Computed values

OFR2 run on Mg2Cd2SeS3 in P1 finished: calculated minimum direct band gap = 1.875 eV
GGA-PBEsol run on Ir3Cu in Cmmm, +1.2% uniaxial strain along [100] finished: density of states N(E) averaged over approximately E_F ± 0.2 eV = 1.547 states/eV per atom, mean magnitude of the group velocity on the Fermi surface = 3.099 10⁵ m/s, strain energy = 2.164 meV atom⁻¹, stress along the uniaxial loading direction (positive for tension) = 4.016 GPa
r²SCAN+SOC run on famatinite Cu3SbS4 finished: density of states N(E) averaged over approximately E_F ± 0.2 eV = 0.146 states/eV per atom
r²SCAN run on Ta2HfN in P4/nmm finished: density of states N(E) averaged over approximately E_F ± 0.2 eV = 0.624 states/eV per atom